First-principles data

We ran PBEsol on the (100) Pb3Cd2Te5 surface (C2/m, No. 12) (d_slab = 19.2 Å) and found that its ionization energy is 4.88 eV.
When the (11-20) AlGaN2 surface (P3m1, No. 156) (d_slab = 4.8 Å) is calculated with HSE06@PBE, the ionization energy is 6.31 eV.
When the (11-20) CuPt-ordered Ga2PAs surface (d_slab = 4.0 Å) is calculated with WC+SOC, the ionization energy is 5.46 eV.
We ran r2SCAN on the (11-20) In3P2As surface (P3m1, No. 156) (d_slab = 8.4 Å) and found that its ionization energy is 5.35 eV.
We ran RPBE+D3 on a sheet of BiSb3Te6 (Pm, No. 6) (1 layer thick) and found that its ionization energy is 4.97 eV.
When the (0001) Na3As-type Rb3Sb surface (d_slab = 22.3 Å) is calculated with HSE06@PBE, the ionization energy is 2.47 eV. Experiment gives Rb3Sb (P63/mmc) an ionisation energy of 2.2 eV (film, effective photoemission threshold of photocathode).
We ran LAK on the (11-20) In2SbBi surface (R3m, No. 160) (d_slab = 9.5 Å) and found that its ionization energy is 4.47 eV.
When the (100) Rh2O3(II)-type In2O3 surface (d_slab = 4.0 Å) is calculated with PBE, the ionization energy is 6.13 eV. Experiment gives In2O3 (Ia-3) an ionisation energy of 8.15 eV.
We ran HSE06@PBE on the (110) surface of orthorhombic tridymite (SiO2) (C2221) (4.4 Å film) and found that its ionization energy is 9.74 eV. In the lab, SiO2 (amorphous) shows an ionisation energy of 9.4 eV.
We ran rSCAN on a sheet of SiS2 (P42/nmc) (4 layers) and found that its ionization energy is 5.92 eV.
We ran PBE on the (010) Cd2ZnSSe2 surface (Cm, No. 8) (d_slab = 6.3 Å) and found that its ionization energy is 5.75 eV.
When the (110) Cs2SiF6 surface (Fm-3m, No. 225) (d_slab = 9.4 Å) is calculated with PBEsol, the ionization energy is 7.83 eV.
When the (010) Au2O3 surface (Fdd2, No. 43) (d_slab = 6.4 Å) is calculated with LDA, the ionization energy is 6.90 eV.
We ran PBEsol+D3(BJ) on the (11-20) HgInAlO4 surface (R3m, No. 160) (d_slab = 6.7 Å) and found that its ionization energy is 5.98 eV.
We ran revTPSS on the (110) surface of diamond cubic Si (Fd-3m) (11.5 Å film, hydrogen-capped) and found that its ionization energy is 4.76 eV.
We ran LDA on a sheet of Be2PI (R3m, No. 160) (1 layer thick) (remark: doubtful) and found that its ionization energy is 5.37 eV.